TASK gives a film, in (001) orientation, of CoNi2Al2 (approximately 7 Å thick, indexed in the ordered unit cell, with Ag on the outermost Ni sites) an E_vac − E_F of 3.90 eV. PBEsol predicts that the Ca3FeN3(001) surface (space group Cmcm) (film 12.4 angstroms in thickness) has an electronic density of states near the Fermi level (within about 0.2 eV) of 0.399 states/eV per atom, a spin polarization around the Fermi energy of 8.93 % and a largest atomic spin magnetic moment of 1.590 μB. r2SCAN+SOC predicts that B substituting for Te in Zr5Te4 (space group I4/m) (1 in 12) (remark: doubtful: it includes the strain energy of another functional's geometry) has a substitutional energy of 2.75 eV. PET-OMAD-S (machine-learned potential) predicts that a neutral vacancy on the selenium sublattice (site 1 of 2) in Cd2Hg3S3Se2 (space group Imm2) (pure-element reservoirs, 30-atom supercell) has an E_form of 1.78 eV. HSE03 gives a neutral vacancy on the yttrium sublattice (14-fold site) in Mg3Y4Ir (space group P4/mmm) (32 atoms per supercell) an electronic density of states near the Fermi level (within about 0.4 eV) of 0.693 states/eV per atom. HSE06 gives a neutral interstitial oxygen atom in HfRhSn (space group P-62c) (pure-element reservoirs, 36-atom supercell) (remark: doubtful: it includes the strain energy of another functional's geometry) an E_form of -2.83 eV. r2SCAN gives the Ca2Fe2Ge2N(010) surface (space group C2/m) (film 9.8 angstroms in thickness) an average distance from each atom to its closest neighbor of 2.118 Å, a film thickness measured between the outermost atomic centers of 8.020 Å and a closest atom–atom distance of 1.678 Å. HISS predicts that a neutral Sc vacancy (next to 2 I and 4 S) in a sheet of Sc2S2BrI (36-atom cell) (remark: doubtful) has a conduction band minimum below the vacuum level of 6.81 eV. OFR2 predicts that a neutral rhodium-on-lanthanum antisite in La2Rh3Au (space group R-3m) (24 atoms per supercell) has an electronic density of states near the Fermi level (within about 0.4 eV) of 0.729 states/eV per atom. r2SCAN+SOC predicts that a substitutional scandium impurity at the zirconium site in Ti2ZrMoC4 (space group R3m) (substitution level 1/4) has an electronic density of states near the Fermi level (within about 0.4 eV) of 0.240 states/eV per atom. PBEsol gives the Mo2Ru3Ni(11-20) surface (space group P-6m2) (film 4.1 angstroms in thickness) an electronic density of states near the Fermi level (within about 0.2 eV) of 1.185 states/eV per atom and a largest atomic spin magnetic moment of 0.000 μB. HSE06 predicts that a substitutional germanium impurity at the phosphorus site (site 1 of 7) in Ga7AlP7As (space group Cm) (substitution level 1/14) has a computed widest gap in the density of states around E_F of 1.279 eV and a computed E_LUMO − E_HOMO of 0.000 eV. HSE06 gives a substitutional tantalum impurity at the niobium site in HfNbMo2N4 (space group P3m1) (substitution level 1/4) an electronic density of states near the Fermi level (within about 0.4 eV) of 0.377 states/eV per atom. HISS predicts that zinc-blende ZnPo has a computed E_gap of 0.72 eV. PBEsol gives YbB6 (space group Pm-3m) a volume of 9.8 A^3/atom. optB86b-vdW predicts that Ta2Nb5MoAsP7 (space group Cm) (intermediate defect pair) has a computed E_LUMO − E_HOMO of 0.000 eV. LDA gives the RbBS3(001) surface (space group P21/c) (film 11.2 angstroms in thickness) a conduction band minimum below the vacuum level of 2.93 eV. PBEsol gives a neutral vacancy on the tin sublattice in V6AlSn (space group Pm-3) (pure-element reservoirs, 32-atom supercell) an E_form of 3.82 eV. PBEsol gives a substitutional nickel impurity at the silicon site in Hf5Si3 (space group P63/mcm) (substitution level 1/12) an electronic density of states near the Fermi level (within about 0.4 eV) of 0.566 states/eV per atom. PBEsol predicts that a neutral vacancy on the germanium sublattice (site 3 of 3) in SrNiGe2 (space group P2/m) (pure-element reservoirs, 32-atom supercell) has an E_form of 1.86 eV. PBEsol predicts that a substitutional manganese impurity at the iron site (site 6 of 6) in Fe6Co4PdNi (space group P4mm) (8.33% Mn substitution) has a unit cell dimension a of 2.758 Å, a cell length c of 18.02 Å, an average distance from the dopant site to its 14 nearest neighbors of 2.587 Å and a lattice volume change on a per-atom basis of 0.442 %. r2SCAN gives a (010) film of Nb3Pd (about 9 Å thick ({110} on the underlying cubic axes), with Cr for the outermost Nb) (remark: doubtful: the run may have ended in a false, metastable or unconverged electronic or spin state) an electronic density of states near the Fermi level (within about 0.2 eV) of 0.879 states/eV per atom, a spin polarization around the Fermi energy of 29.54 % and a largest atomic spin magnetic moment of 3.828 μB. HSEsol+SOC predicts that the NbAu(100) surface (space group Cmme) (film 5.4 angstroms in thickness) has a computed E_gap of 0.00 eV. r2SCAN gives PbMgAsO4F (space group C2/c) an E_form of -2.17 eV/atom. r2SCAN predicts that the SrCa5Zn4(101) surface (space group P4/mmm) (film 10.8 angstroms in thickness) has a computed E_gap of 0.00 eV. HSE06+D3 gives a two-dimensional structure of BiSeBr (space group P63mc) (3-layer slab) a computed E_gap of 1.56 eV. In experiments on bulk BiSeBr (Pnma), the optical gap is 1.54 eV (light polarised E perpendicular to c). rVV10 gives HfNb2Te6 (space group C2/m) (remark: without LO-TO splitting) a maximum zone-center phonon frequency (no LO-TO splitting) of 227 1/cm. r2SCAN-L predicts that a neutral Hf vacancy (14-fold site) in Hf6FeSe2 (space group P31m) (27-atom cell, from the pure elements) (remark: doubtful: it includes the strain energy of another functional's geometry) has an E_form of 2.07 eV. HSE06 gives the Na2Li2CaBi2(11-20) surface (space group R-3m) (film 7.4 angstroms in thickness) an average distance from each atom to its closest neighbor of 2.985 Å, a film thickness measured between the outermost atomic centers of 5.517 Å and a closest atom–atom distance of 2.792 Å. HSE06 gives a neutral vacancy on the silicon sublattice (site 3 of 3) in Fe4TiSi3 (space group P4/mmm) (pure-element reservoirs, 32-atom supercell) (remark: doubtful: it includes the strain energy of another functional's geometry) an E_form of 4.39 eV. PBEsol gives the (100) surface of PtAg2 (space group P2/m) (13.9 Å film) an electronic density of states near the Fermi level (within about 0.2 eV) of 0.423 states/eV per atom. BEEF-vdW predicts that the Ag3Te2(101) surface (space group P-421m) (film 8.3 angstroms in thickness) has an E_vac − E_F of 5.41 eV.